DFT results

formula & symmetry & system & observed & method & remark & result \\
\hline
Ta2S5 & No. 12 & freestanding sheet, 1 layer thick & - & PBE+D3(BJ) & - & conduction band minimum below the vacuum level 5.63 eV \\
ε-W2C & - & - & a = 5.185, c = 4.723 Å (ε-Fe2N type, powder, sintered at 1920 K, composition about WC0.43-0.45, neutron diffraction) & r2SCAN & - & a-axis lattice constant 5.235 Å; cell length c 4.748 Å \\
(11-20) AgInS2 surface & No. 166 & d_slab = 5.7 Å & - & LDA & - & valence band maximum below the vacuum level 4.90 eV \\
(001) rock salt InN surface & - & d_slab = 4.7 Å & - & r2SCAN & doubtful & workfunction 4.31 eV \\
Sn2GeSi & No. 156 & neutral Va_Ge (next to 3 Si and 1 Sn), 32-atom supercell, referenced to the pure elements & - & PBE & doubtful: it includes the strain energy of another functional's geometry & formation energy 1.24 eV \\
In2Al4NAs5 & P3m1 & neutral As vacancy (site 2 of 5), 36-atom cell & - & PBEsol & - & calculated occupied-unoccupied gap 0.000 eV \\
(100) SnSi2Ge3 surface & No. 119 & slab thickness 6.1 Å, H-passivated & - & HSEsol & - & conduction band minimum below the vacuum level 3.28 eV \\
(110) VCoSi surface & No. 216 & d_slab = 7.6 Å & - & PBEsol & - & surface energy per unit area 2.98 J/m^2 \\
Ba2Sn2HfZr3O12 & No. 8 & - & - & PBEsol & doubtful & direction-averaged hole mass mh (harmonic mean) 2.274 m0 \\
Ba6N2BiAs & No. 225 & - & - & LDA & doubtful: it includes the strain energy of another functional's geometry & ΔE_mix vs. Pm-3m Ba3NBi and Pm-3m Ba3NAs 5.627 meV per atom \\
D022 TaAl3 & I4/mmm & (100) surface, 5.8 Å film & - & PBEsol & doubtful: it includes the strain energy of another functional's geometry & surface energy per unit area 2.18 J/m^2 \\
In2AlAs3 & P3m1 & (11-20) surface, 4.2 Å film & - & PBEsol & - & nearest-neighbor distance averaged over all atoms 2.501 Å; extent of the slab's atomic coordinates along the surface normal 2.816 Å; shortest interatomic distance 2.405 Å \\